Computed values

Q: What does PBE give for In2AlGaMg2O8 (Pm) (+2% uniaxial strain along [001]) (remark: doubtful)?
A: The orientationally averaged effective hole mass (harmonic average) is 2.634 m_e.

Q: What does PBEsol give for Ga<sub>4</sub>Li<sub>12</sub>O<sub>11</sub>S (#38) (remark: doubtful)?
A: The orientationally averaged effective hole mass (harmonic average) is 1.886 m_e.

Task: estimate the rSCAN result for AuSbSSe (R3m) (at 3 GPa).
Answer: orientationally averaged effective hole mass (harmonic average) 0.559 m_e

Task: estimate the PBEsol result for In5ScN6 (Cm).
Answer: orientationally averaged effective hole mass (harmonic average) 0.238 m_e

Task: estimate the AM05 result for O<sub>6</sub>Pb<sub>2</sub>TiZr (#99).
Answer: orientationally averaged effective hole mass (harmonic average) 0.518 m_e

Q: What does PBEsol give for Cs3Bi (Fm-3m)?
A: The orientationally averaged effective hole mass (harmonic average) is 0.617 m_e.

Q: What does rev-vdW-DF2 give for ZrSi5C6 (R3)?
A: The orientationally averaged effective hole mass (harmonic average) is 1.102 m_e.

Q: What does PBEsol give for Cd<sub>2</sub>S<sub>3</sub>SeZn<sub>2</sub> (#8)?
A: The orientationally averaged effective hole mass (harmonic average) is 0.342 m_e.

Task: estimate the r2SCAN result for BiLiO<sub>6</sub>SnTi (#146).
Answer: orientationally averaged effective hole mass (harmonic average) 2.324 m_e

Q: What does vdW-DF-cx give for Ba<sub>4</sub>O<sub>12</sub>SnZr<sub>3</sub> (#123) ((001) biaxial strain, ε = -2%)?
A: The orientationally averaged effective hole mass (harmonic average) is 1.576 m_e.

Q: What does PBE give for B<sub>3</sub>GaP<sub>2</sub>Sb<sub>2</sub> (#160)?
A: The orientationally averaged effective hole mass (harmonic average) is 0.232 m_e.

Task: estimate the LDA result for NbO<sub>4</sub>Y (#115).
Answer: orientationally averaged effective hole mass (harmonic average) 1.394 m_e

Q: What does PBE give for Co<sub>2</sub>PSbZr<sub>2</sub> (#160) (remark: doubtful)?
A: The orientationally averaged effective hole mass (harmonic average) is 0.907 m_e.

Q: What does GFN1-xTB (tight binding) give for an atomically thin sheet of MoS<sub>2</sub>Se<sub>6</sub>W<sub>3</sub> (in-plane strain: -1%, biaxial)?
A: The orientationally averaged effective hole mass (harmonic average) is 0.875 m_e, the E(ε) − E(0) is 2.347 meV atom⁻¹ and the mean in-plane 2D stress (positive = tensile) is -1.241 N/m.

Task: estimate the r²SCAN+rVV10 result for Hf<sub>3</sub>O<sub>8</sub>Zr (#25) ((010) biaxial strain, ε = +3%) (remark: doubtful).
Answer: orientationally averaged effective hole mass (harmonic average) 1.315 m_e

Task: estimate the PW91 result for Al<sub>3</sub>Ga<sub>2</sub>N<sub>5</sub> (#119) (at 6 GPa) (remark: doubtful).
Answer: orientationally averaged effective hole mass (harmonic average) 0.689 m_e